Compound	Symmetry	Method	Remark	E<sub>form</sub> [eV atom⁻¹]
mercury beryllium telluride HgBe<sub>4</sub>Te<sub>5</sub>	No. 119	SevenNet-l3i5 (machine-learned potential)	-	-0.3
CuGeSTe	R3m	PET-OMat-S (machine-learned potential)	-	0.0
AlB<sub>2</sub>N<sub>3</sub>	No. 156	PBE+D3(BJ)	doubtful	-0.6
Ti<sub>2</sub>GeSi<sub>3</sub>	No. 5	PBEsol	-	-0.6